Simulation summary

[r2SCAN] Be2(BO3)(OH) (Pbca): principal EFG component Vzz at the H site = 3.73 ×10²¹ V/m², EFG asymmetry parameter η at the H site = 0.08, absolute value of the nuclear quadrupole coupling constant of hydrogen = 0.258 MHz, max. NQR freq. (H) = 0.198 MHz, principal EFG component Vzz at the B site = 2.58 ×10²¹ V/m², EFG asymmetry parameter η at the B site = 0.04
[r2SCAN] Sc2ZrRh4Zn (R-3m): imaginary part of the interband dielectric function at 0.5 eV = 84, imaginary part of the interband dielectric function at 0.75 eV = 53, imaginary part of the interband dielectric function at 1 eV = 40, imaginary part of the interband dielectric function at 1.25 eV = 32, imaginary part of the interband dielectric function at 1.5 eV = 21, imaginary part of the interband dielectric function at 2 eV = 12